First-principles data

| formula | space group | system | theory | result |
|---|---|---|---|---|
| Cd4Zn2Se5Te | Cm | - | HSE06 | computed width of the largest electronic gap close to E_F 1.562 eV; computed energy of the lowest unoccupied state relative to the highest occupied state 1.562 eV |
| Ca2Pd4InSb3 | P-4m2 | - | r2SCAN | DOS near E_F (about ±0.4 eV) 0.465 states/eV per atom |
| tetragonal YC2 | I4/mmm | La substituting for Y, 1 in 8 | r2SCAN+SOC | substitution energy E_sub 0.43 eV |
| BaMgY2O5 | Immm | (100) surface, 7.5 Å film | mBEEF | CBM depth below vacuum 1.56 eV |
| Zn8SSe4Te3 | Pm | neutral Zn vacancy (site 6 of 8), 32-atom cell | r2SCAN | mean radial shift ⟨Δr⟩ of the defect's first neighbours (negative if inward) -0.028 Å; maximum atomic displacement in the host lattice 0.152 Å |
| (1 0 0) PdNiP surface | P4/nmm | 3.6 Å film | MACE-MPA-0 (machine-learned potential) | surface energy 1.05 J/m2 |
| Te2As2S | P-1 | sheet, 1 layer | HSE06+D3(BJ) | computed lowest direct band-gap energy E_dir 0.961 eV |
| ordered HfTa2.5Nb0.5C3 | R3m | far pair | r2SCAN | DOS near E_F (about ±0.4 eV) 0.382 states/eV per atom; E_int of the pair (< 0 for attraction) -0.040 eV |